DFT results

BaCuP (#194); PBEsol; average DOS within approximately ±0.2 eV of the Fermi level: 0.195 states/eV per atom
RuCoNiSi6 (#156), -2% uniaxial strain along [1-100]; PBEsol; average DOS within approximately ±0.2 eV of the Fermi level: 0.355 states/eV per atom; total energy per atom referenced to zero strain: 2.762 meV/atom; σ (uniaxial, tension positive): -2.937 GPa
Si5C3Ge2 (#119), at 6 GPa; r²SCAN (remark: doubtful: the k-mesh, or the interpolation on it, may be too coarse); average DOS within approximately ±0.2 eV of the Fermi level: 0.151 states/eV per atom
NbMoPt6 (P-6m2), +1% uniaxial strain along [0001]; r2SCAN+rVV10; average DOS within approximately ±0.2 eV of the Fermi level: 0.521 states/eV per atom
TiN, on the lattice of ZrN; revTPSS; average DOS within approximately ±0.2 eV of the Fermi level: 0.588 states/eV per atom; average Fermi velocity: 5.469 10⁵ m/s
Fe3NiB2 (Fmm2), +3.6% shear strain between [100] and [010]; PBEsol; average DOS within approximately ±0.2 eV of the Fermi level: 0.749 states/eV per atom; spin polarisation of the electronic states near the Fermi level: -17.71 %; maximum spin magnetic moment on a single atom: 1.966 Bohr magnetons; total energy per atom referenced to zero strain: 4.881 meV/atom; shear stress: 5.013 GPa
RuCoPtIr (#99); WC; average DOS within approximately ±0.2 eV of the Fermi level: 1.123 states/eV per atom; average Fermi velocity: 3.676 10⁵ m/s; spin polarisation of the electronic states near the Fermi level: -29.68 %; maximum spin magnetic moment on a single atom: 1.548 Bohr magnetons
Zr2CN (#166), -0.75% biaxial strain in the (0001) plane; PBE; average DOS within approximately ±0.2 eV of the Fermi level: 0.253 states/eV per atom; average Fermi velocity: 8.153 10⁵ m/s
Ru, +1% biaxial strain in the (0001) plane; PBE; average DOS within approximately ±0.2 eV of the Fermi level: 0.782 states/eV per atom; average Fermi velocity: 6.918 10⁵ m/s
TaAgCo2 (#123), on the lattice of TaRuCo2; r²SCAN (remark: doubtful); average DOS within approximately ±0.2 eV of the Fermi level: 0.270 states/eV per atom
Ba2ZrRuO6 (P4/mmm); r2SCAN+rVV10; average DOS within approximately ±0.2 eV of the Fermi level: 0.206 states/eV per atom; spin polarisation of the electronic states near the Fermi level: -82.70 %; maximum spin magnetic moment on a single atom: 1.539 Bohr magnetons
TiW2NbSi4 (#25), +2% uniaxial strain along [010]; LDA; average DOS within approximately ±0.2 eV of the Fermi level: 0.465 states/eV per atom